Simulation summary

MACE-MPA-0 (machine-learned potential) predicts that trigonal LiTaO₂ (space group No. 156) (P3m1 chemical order, 25% hetero-pairs) has an enthalpy of formation of -1.94 eV/atom. r2SCAN predicts that IrAl5 (space group P4/mmm) has a compression modulus of 120 GPa. HSEsol gives TaRuW2Mo2 (space group I4/mmm) a theoretical band gap of 0.00 eV. TASK predicts that BeZn4Se5 (space group I-4) has an average electron effective mass of 0.19 m₀. r2SCAN predicts that orthorhombic Co₆Sn₅Al (space group No. 65) (under biaxial strain of +2.4% in the (010) plane) has an average volume per atom of 14.9 Å^3/atom. r2SCAN+rVV10 predicts that rhombohedral Ge₄Sb₂S₇ (space group No. 166) ([1-100] axis strained by -3%, remaining dimensions unchanged) has a mean nearest-neighbour distance of 2.625 angstrom, a shortest Ge–X distance (X in the first shell) of 2.626 angstrom and a d_max from Ge to its first coordination shell of 2.696 angstrom. r2SCAN+rVV10 predicts that hexagonal TiTa₂ (space group No. 194) has an average volume per atom of 18.5 Å^3/atom. LDA predicts that monoclinic IrSnTe₄ (space group No. 10) (remark: doubtful: it includes the strain energy of another functional's geometry) has an enthalpy of formation of -0.24 eV/atom. TM gives rhombohedral LiSnAs (space group No. 166) (remark: doubtful: it includes the strain energy of another functional's geometry) an enthalpy of formation of -0.40 eV/atom. PBEsol gives trigonal In₃Al₃As₅Sb (space group No. 156) an enthalpy of formation of -0.23 eV/atom. r2SCAN gives orthorhombic Ba₂Sr₂LiZn (space group No. 38) (same cell size and shape as Ba₂Ca₂LiZn) a density of states N(E) averaged over approximately EF ± 0.2 eV of 1.174 states/eV per atom. PBEsol predicts that W2Ti3C5 (space group R-3m) has a density of states N(E) averaged over approximately EF ± 0.2 eV of 0.289 states/eV per atom.